At the rev-vdW-DF2 level, HI(ads) on Si-terminated MoSi2(112), tetragonal phase (remark: some starts fell apart, so it may be short-lived) shows a ΔZPE of adsorption of 0.03 eV, a Bader charge on the adsorbate (net) of -0.03 e, a ΔWF on adsorption, 1.24 nm² per adsorbate of -0.13 eV and a highest unscaled harmonic adsorbate frequency ω_max of 2094 1/cm. According to CCSD(T)//ωB97X-D3(BJ), the gas-phase reaction Si(CH3)3(OCH3) + HOSiH2OSiH2OH → Si(CH3)3(OSiH2OSiH2OH) + CH3OH (second reactant: a molecular model of a pair of neighbouring silanols; surface modeled: silica) (remark: not checked against measurements) has an enthalpy change from reactants to products at 298 K of -20.8 kJ/mol. At the rev-vdW-DF2 level, CH3C(CH3)O adsorbed on Rh(111) (remark: this method missed its lab check) shows a binding energy to the surface (negative if bound) of -0.91 eV and a formation energy relative to CH4(g), H2O(g) and H2(g) of 1.95 eV. At the r2SCAN+rVV10 level, one H2O molecule in non-crystalline silicon oxycarbide containing 9 atom % C but no H (simulation cell Si42C10O64) (diffusion bottleneck of a single cell, in an Si9O9 ring, centered 2.36 Å from the closest atom of the guest-free glass, closest contact d(H–O) = 1.71 Å) (remark: not checked against measurements; the glass is a bond-switching model; for the intact gas, which may also react with the glass) shows an E_a for permeation (highest transition state on the easiest route through the glass vs. the free gas) of -0.01 eV, an overall diffusion barrier along the optimal minimum-energy path (MEP) through the glass, referenced to the lowest-energy site of 0.84 eV and a ΔZPE (permeation barrier) of 0.10 eV. According to r2SCAN meta-GGA, monoclinic P21/c Hf0.5Zr0.5O2 doped with 9.38% Ce on the cation sites (no applied stress, one SQS realization with cell contents Zr15Hf14Ce3O64) has a minimum pseudocubic lattice parameter of 5.184 Å, an intermediate pseudocubic lattice constant of 5.224 Å and a longest pseudocubic lattice parameter of 5.365 Å. According to ωB97M(2)//PBE0-D3(BJ), the gas-phase reaction GeH3(NH2) → GeH2 + NH3 (remark: not checked against measurements) has a reaction enthalpy change, ΔH_rxn (298 K) of 148.5 kJ/mol. At the r2SCAN-D4//ωB97X-D3(BJ) level, the dissociative attachment process e + NbO2Cl → Cl + NbO2⁻ in the gas phase (remark: not checked against measurements) shows a thermodynamic threshold energy at 0 K of 3.06 eV. According to ωB97M(2) with measured sublimation enthalpies and rev-vdW-DF2's formation energy of the solid, the reaction Ti(N(CH3)2)2Cl2(g) + 3/2 [AlI3]2(g) + 7/2 H2(g) → TiAl(s) + 2 AlCl(g) + 2 CH3NCH2(g) + 9 HI(g) (remark: the same calculation in ωB97M-V missed its lab check) has a ΔH(298 K) of reaction of 15.62 eV.